Calculated properties

At the r²SCAN level, the 18 O atoms (those within 4 Å of the defect) at an O vacancy with one H 2.3 Å away (charge -1; as H on metal; the missing O was bonded to 2 In and 2 Ga; the metals nearest to the vacant site are In at 1.8 Å, Ga at 2.2 Å, In at 2.4 Å, Ga at 2.4 Å and In at 2.8 Å) in non-crystalline In–Ga–Zn oxide with [In]:[Ga]:[Zn] = 3:2:1 (remark: not checked against measurements; a learned potential made the glass; metals trap two of the electrons, and in HSE06 such forms are almost never as stable as charge +1; without the cell's charged background, about 0.2 eV higher per unit of positive charge) shows an initial-state contribution to the mean oxygen 1s binding-energy shift from the same atoms in the absence of the defect of 0.14 eV.
According to r²SCAN, the 11 O atoms (those within 4 Å of the defect) at interstitial H (charge -1; as H on metal; nearest metals Ga at 1.7 Å, In at 2.0 Å, Ga at 2.6 Å, In at 3.6 Å and Ga at 3.7 Å) in In-Ga-O in the amorphous phase (In:Ga at. ratio 3:1) (remark: not checked against measurements; a learned potential made the glass; usually not the lowest form at this charge; without the cell's charged background, about 0.2 eV higher per unit of positive charge) has an initial-state contribution to the mean oxygen 1s binding-energy shift from the same atoms in the absence of the defect of -0.13 eV.
According to r²SCAN, the 17 O atoms (those within 4 Å of the defect) at an O vacancy holding two H (charge 0; as two H on metals; the missing O was bonded to 2 In and 2 Zn; nearest metals In at 2.1 Å, Zn at 2.3 Å, In at 2.4 Å, Zn at 2.6 Å and Zn at 3.7 Å) in non-crystalline In–Ga–Zn oxide with [In]:[Ga]:[Zn] = 5:1:3 (remark: not checked against measurements; a learned potential made the glass) has an initial-state contribution to the mean oxygen 1s binding-energy shift from the same atoms in the absence of the defect of -0.04 eV.
At the r²SCAN level, the 13 O atoms (those within 4 Å of the defect) at an O vacancy holding one H (charge -1; as H on metal; the missing O was bonded to 1 In, 2 Ga and 1 Zn; nearest metals Ga at 1.6 Å, Ga at 1.6 Å, Zn at 2.1 Å, In at 2.1 Å and In at 3.7 Å) in non-crystalline In–Ga–Zn oxide with [In]:[Ga]:[Zn] = 2:1:1 (remark: not checked against measurements; a learned potential made the glass; it may ionize in a larger cell; metals trap two of the electrons, and in HSE06 such forms are almost never as stable as charge +1; without the cell's charged background, about 0.2 eV higher per unit of positive charge) shows an initial-state contribution to the mean oxygen 1s binding-energy shift from the same atoms in the absence of the defect of -0.13 eV.
According to r²SCAN, the 14 O atoms (those within 4 Å of the defect) at an O vacancy holding one H (charge +1; as H on metal; the missing O was bonded to 4 In; nearest metals In at 2.3 Å, In at 2.4 Å, In at 2.5 Å, In at 2.6 Å and In at 3.5 Å) in glassy In$_{2}$O$_{3}$ (remark: not checked against measurements; a learned potential made the glass; without the cell's charged background, about 0.2 eV higher per unit of positive charge) has an initial-state contribution to the mean oxygen 1s binding-energy shift from the same atoms in the absence of the defect of 0.15 eV.
According to r²SCAN, the 14 non-hydroxyl O atoms (those within 4 Å of the defect) at interstitial H (charge +1; as a hydroxyl; nearest metals Zn at 2.4 Å, Zn at 2.4 Å, Zn at 2.5 Å, Ga at 2.6 Å and Zn at 2.6 Å) in non-crystalline In–Ga–Zn oxide with [In]:[Ga]:[Zn] = 1:3:6 (remark: not checked against measurements; a learned potential made the glass; without the cell's charged background, about 0.2 eV higher per unit of positive charge) has an initial-state contribution to the mean oxygen 1s binding-energy shift from the same atoms in the absence of the defect of -0.12 eV.
According to r²SCAN, the 12 O atoms (those within 4 Å of the defect) at an O vacancy holding one H (charge +1; as H on metal; the missing O was bonded to 2 In and 2 Zn; nearest metals Zn at 1.9 Å, In at 2.1 Å, In at 2.2 Å, Zn at 2.7 Å and Zn at 3.4 Å) in In-Zn-O in the amorphous phase (In:Zn at. ratio 1:2) (remark: not checked against measurements; a learned potential made the glass; includes a lasting rearrangement of the glass; without the cell's charged background, about 0.2 eV higher per unit of positive charge) has an initial-state contribution to the mean oxygen 1s binding-energy shift from the same atoms in the absence of the defect of -0.07 eV.
At the r²SCAN level, the 17 O atoms (those within 4 Å of the defect) at an O vacancy holding two H (charge 0; as two H on metals; the missing O was bonded to 1 In, 1 Ga and 1 Zn; nearest metals Zn at 1.8 Å, Ga at 2.1 Å, In at 2.6 Å, Ga at 3.1 Å and Ga at 3.2 Å) in amorphous In-Ga-Zn oxide (In:Ga:Zn = 1:2:1) (remark: not checked against measurements; a learned potential made the glass) shows an initial-state contribution to the mean oxygen 1s binding-energy shift from the same atoms in the absence of the defect of -0.04 eV.